At the PBEsol at r²SCAN's lattice level, Pt on Si's site next to interstitial F in diamond cubic Si (Fd-3m) (charge +1, Cs but nearly C3v symmetry) (remark: further local modes may be missing) shows a bond length r(F–Si) at the defect centre (64-site cell, one-point Brillouin-zone sampling) of 1.641 Å.